Computed values

compound	symmetry	system	method	remark	result
AlOs	Pm-3m	free-standing wire, 0.59 nm across and running along [100],, wire stoichiometry Al3Os3, 6 atoms in the 1D unit cell	RPBE on rescaled r2SCAN geometries	not checked against measurements	energy ΔE above the bulk crystalline phase (T = 0 K) 1.510 eV/atom; excess energy per unit nominal surface area at 0 K 2.57 J/m²
clean GaSb(110)	-	reaction Al(CH3)3(g) → Al(CH3)2* + CH3* (dissociative adsorption; Al(CH3)2 goes to the Sb atom and CH3 to the Ga atom) at two bonded surface atoms (bare Ga and bare Sb), 1.58 nm² cell	transition-state theory on HSE06-D3(BJ)//r2SCAN+rVV10	r2SCAN+rVV10 missed its lab check on barriers	log rate (base 10, s⁻¹ per free site) with the gas at 1 Torr as the initial state, at 550 °C 4.6; log rate (base 10, s⁻¹ per free site) with the gas at 1 Torr as the initial state, at 700 °C 3.9; log10 k_ads→TS (k in s⁻¹) at 400 °C 11.6; log10 k_ads→TS (k in s⁻¹) at 550 °C 11.8; log10 k_ads→TS (k in s⁻¹) at 700 °C 11.9
CdTe	F-43m	in biaxial tension in (111), equal strains in the plane, free along its normal	r2SCAN	-	volume strain ε_V at 0.8% in-plane biaxial strain 0.9 %; volume strain ε_V at 2% in-plane biaxial strain 2.4 %; volume strain ε_V at 4% in-plane biaxial strain 4.8 %; volume strain ε_V at 6% in-plane biaxial strain 7.4 %; volume strain ε_V at 8% in-plane biaxial strain 10.0 %; volume strain ε_V at 10% in-plane biaxial strain 12.7 %
an intermediate of the gas-phase ligand exchange CoCl2 + Al(C2H5)3 → Co(C2H5)Cl + Al(C2H5)2Cl	-	quartet, with both the old and the new bonds	r2SCAN-D4//ωB97X-D3(BJ)	not checked against measurements	enthalpy at 298 K with respect to the infinitely separated reactants -148.4 kJ mol⁻¹
H-terminated Si(110) (one H per top-layer Si atom)	-	O atom (in HO4Ru; bonded to Ru, and to 2 Si of the surface) of reacted RuO4 (split into HO3Ru (with H from the slab, on Si) and O (on Si)), surface coverage 0.80 nm⁻²	r2SCAN on r2SCAN+rVV10 geometries	other products may be lower	Bader atomic charge q(O) in the electronic ground state -1.62 e; QTAIM charge of O in the presence of the core hole, including the hole's charge -0.97 e; change in adsorbate Bader electron population from the ground state to the core-hole state (overestimates electron transfer) 0.38
bare Pt(111) surface	-	ordered monolayer of the sulfonic acid C4H10O3S (R-SO3H → RSO3* + ½ H2, R = butyl), Γ = 5 molecules nm⁻², 1/cell	r2SCAN+rVV10 on rev-vdW-DF2 geometries	not checked against measurements	work function of the bare surface 5.84 eV
O vacancy near the Al2O3/In-terminated InP(001) interface	-	0.1 Å into the amorphous Al2O3 from interface 1, the upper cation-terminated (001) face of InP against Al2O3, total charge +2, reaction: H in the O vacancy + H on a nearby anion → the vacancy + H2	HISS	one path at one site in one model; the reactants have a lower arrangement; not checked against measurements	E_a (forward) 2.56 eV; energy of the final state relative to the initial state 1.67 eV
GaN(0001) surface with OH on three out of every four top Ga atoms and H2O on the fourth	-	reaction O-H* + AlMe3 → O-AlMe2* + CH4 (first ligand exchange), 1.05 nm² slab cell	r2SCAN+rVV10	the polar slab has an unscreened field	d(H–C) at the TS (bond formed) 1.40 angstrom; d(Al–O) at the TS (bond formed) 3.26 angstrom; R(O-H) in the transition-state geometry, bond broken 1.21 angstrom; R(Al-C) in the transition-state geometry, bond broken 2.13 angstrom; lower bound on the TS imaginary frequency 875 cm⁻¹
baddeleyite-type HfO2	-	aluminum-niobium pair (AlHf–NbHf), charge -1, spin 1/2, about C1 symmetry, nucleus: O with 1 Al at 2.10 Å, 2 Hf at 2.15 to 2.35 Å and 1 Nb at 2.24 Å, 2.24 Å from the atom with the most spin	DD-PBE0 on HSE06 geometries	-	isotropic hyperfine interaction with the oxygen-17 nucleus 0.09 MHz; electron–nuclear dipolar coupling constant T for ¹⁷O (A∥ = A_iso + 2T) -3.09 MHz; ∫(ρ↑ − ρ↓) dV over the atom's Voronoi cell 0.023 electrons
Al/Ru-terminated RuAl(110) with one Ru atom 4.2 Å below the surface replaced by Sc	-	-	rev-vdW-DF2	-	h_Sc above the clean-surface top atomic plane -4.14 angstrom; Δr(Sc) relative to the lattice site 0.09 angstrom; shortest d(Sc–Al) 2.73 angstrom; shortest d(Sc–Ru) 2.83 angstrom; Bader effective charge of Sc 1.23 e; maximum displacement of the host atoms 0.25 angstrom
a-SiO2 with 4.1 OH/nm²	-	etch step (*O)2Si(OH)2 + HF(g) → (*O)SiF(OH)2 + *OH (HF breaking the Si-O back bond), site with one Si atom initially bonded to four O atoms (1.60, 1.63, 1.64, 1.64 Å), 1.45 nm² surface cell	transition-state theory on RPBE//r2SCAN+rVV10	r2SCAN+rVV10 missed its lab check on barriers; one patch of a glass that a learned potential made; one site of one small amorphous model; the surface is metastable, as it has a lower form	log10 k_ads→TS (s⁻¹) at 25 °C, adsorbed state as reactant -11.4; log10 k_ads→TS (s⁻¹) at 250 °C, adsorbed state as reactant -1.2; log10 k_ads→TS (s⁻¹) at 600 °C, adsorbed state as reactant 4.3
amorphous Ga2O3 (a-Ga2O3)	-	Ga atom (bonded to 5 O; 3.41 Å from the defect) at interstitial H (charge -1; as H on metal; nearest metals Ga at 1.5 Å, Ga at 2.6 Å, Ga at 3.4 Å, Ga at 3.4 Å and Ga at 3.5 Å)	r2SCAN	such values missed their lab check; a learned potential made the glass; usually not the lowest form at this charge	C_Q (e²qQ/h) of ⁷¹Ga -20.0 MHz; EFG tensor asymmetry 0.54
elementary step TiF4* → TiF3* + F* on Al3Ti(110) (Al termination) with CH3CH(CH2)CH3 pre-adsorbed at 3.6 per nm²	-	simulation cell of 1.4 nm² in the surface plane	rev-vdW-DF2	this method missed its lab check on clean surfaces' barriers; the saddle has no imaginary mode on a rigid slab; the layer rearranges into a higher form than its reference, and a lower one may exist	E_a from the adsorbed reactant 0.84 eV; energy of the activated complex relative to the reactant in the gas phase -0.61 eV; change in apparent activation energy relative to the clean surface, both measured from the gas phase 0.71 eV
a single Pt adatom on Mo(110) under 3% of biaxial compression	-	-	transition-state theory on PBEsol with r2SCAN+rVV10's prefactor	not checked against measurements	per-path rate constant for hopping in the lowest-barrier direction at 25 °C 100 s⁻¹; per-path rate constant for hopping in the lowest-barrier direction at 100 °C 11000 s⁻¹; per-path rate constant for hopping in the lowest-barrier direction at 250 °C 2.2e+06 s⁻¹; per-path rate constant for hopping in the lowest-barrier direction at 400 °C 4.1e+07 s⁻¹
reaction Zr(cyclo[C(CH2)CHCHCHCH])* → Zr* + cyclo[C(CH2)CHCHCHCH]* on Si-terminated ZrSi2(021) (axes c < a < b)	-	-	rev-vdW-DF2	this method puts whole depositions too far uphill	reaction energy with each species adsorbed separately 1.51 eV
amorphous InGaZnO_x (In/Ga/Zn molar ratio 2/3/1)	-	H atom (neighbours In at 1.79 Å (which has 4 O), In at 2.06 Å (5 O); nearest O at 2.47 and 2.64 Å) at interstitial H (charge -1; as H on metal; nearest metals In at 1.8 Å, In at 2.1 Å, Ga at 2.7 Å, Ga at 2.8 Å and In at 3.2 Å)	HSE06 on r2SCAN geometries	such values missed their lab check, which had only other elements; a learned potential made the glass; the structure isn't a minimum in HSE06; usually not the lowest form at this charge; includes a lasting rearrangement of the glass	²H QCC (C_Q) 0.057 MHz; EFG tensor asymmetry 0.34
MgZn7Se8	F-43m	P on Zn's site, an ordered alloy, on the 24g site with 4 Se neighbours at a mean 2.46 Å	r2SCAN	-	unpaired-spin count for q = +3 0.0; unpaired-spin count for q = +2 1; unpaired-spin count for q = +1 0.0; unpaired-spin count for q = 0 1; unpaired-spin count for q = -1 0.0; μ_P in the PAW sphere at defect charge state q = +2 0.13 μB
the product complex of the gas-phase ligand exchange Rh(Me-amd)(CO)2 + Al(CH3)3 → Rh(CH3)(CO)2 + Al(Me-amd)(CH3)2	-	singlet; Me-amd: N,N'-dimethylacetamidinate	PBE0-D3(BJ)//ωB97X-D3(BJ)	not checked against measurements	enthalpy at 298 K with respect to the infinitely separated reactants -151.9 kJ mol⁻¹
h-BN-like bulk Zn0.67Mg0.33O (layers kept flat) with 8.33% of the cations replaced by Na and 4.17% of the O atoms removed for charge compensation	-	zero stress, one Zn28Mg16Na4O46 special quasirandom structure (SQS)	r2SCAN+rVV10	not checked against measurements	unit-cell parameter a 3.476 angstrom; unit-cell parameter c 4.337 angstrom
rutile SnO2	-	substitutional chromium on the tin site (CrSn), neutral charge state, spin magnetic moment 2 μ_B	HSE06	-	Cr–O distance to the 2 nearest O neighbors 1.93 angstrom; spring constant along the Cr–O axis for each of the 2 nearest O atoms 1.3 eV/Å²; Cr–O distance (3rd to 6th nearest O atoms) 1.95 angstrom; spring constant for stretching between chromium and the 3rd to 6th closest oxygen atoms 3.0 eV/Å²
diamond-cubic Ge	Fd-3m	In on Ge's site next to N on Ge's site, at the measured lattice, charge 0, C3v symmetry	r2SCAN	-	average N–Ge bond length (3 bonds of the defect N, 64-site supercell, single k-point) 2.069 angstrom; total spin moment m_spin 0 μB
amorphous In-Zn oxide (In:Zn = 1:3)	-	O atom (bonded to 2 In and 1 Zn; to 3 In and 1 Zn without the defect; 3.22 Å from the defect) at an O vacancy (charge 0; the missing O was bonded to 2 In and 2 Zn; nearest metals In at 1.5 Å, In at 2.0 Å, Zn at 2.5 Å, Zn at 2.9 Å and Zn at 3.0 Å)	r2SCAN	not checked against measurements; a learned potential made the glass; includes a lasting rearrangement of the glass; with the core hole its sign may differ	initial-state contribution to the O 1s binding energy shift from the average over O atoms in the defect-free film -0.61 eV; initial-state O 1s core-level binding energy shift relative to the same atom in the defect-free structure -0.15 eV
bottom Mo(110) / wurtzite Al0.67Sc0.33N (0001) / top W(110) capacitor at short circuit	-	8 cation planes thick, ordered alloy with zigzag chains of the rarer cation, bcc Mo and bcc W strained to fit the film, abrupt single-domain model, polarized toward the top interface, at the interface that the polarization points toward	r2SCAN+rVV10	not checked against measurements	d_int (last cation plane of the film to first plane of the electrode) 2.62 angstrom; interface-plane rumpling on the electrode side 0.31 angstrom; QTAIM charge per unit area on the closer half of the electrode -3.81 e/nm²; ⟨q_Bader⟩ of the film's outermost N atoms -2.21 e; maximum height of the film's N atoms above its outermost cation plane -0.35 angstrom
S monomer on Rh(110)	-	-	transition-state theory on PBEsol	the same calculation in r2SCAN+rVV10 missed its lab check on barriers	single-path hopping rate in the second most favorable direction at 25 °C 0.16 s⁻¹; single-path hopping rate in the second most favorable direction at 100 °C 65 s⁻¹; single-path hopping rate in the second most favorable direction at 250 °C 61000 s⁻¹; single-path hopping rate in the second most favorable direction at 400 °C 2.7e+06 s⁻¹